Simulation summary

compound	space group	system	theory	min. optical phonon freq. at Γ (imag. as negative) [cm⁻¹]
MgHgZn2S4	R3m	+2.4% biaxial strain in the (0001) plane, other dimensions held	HSE	36.13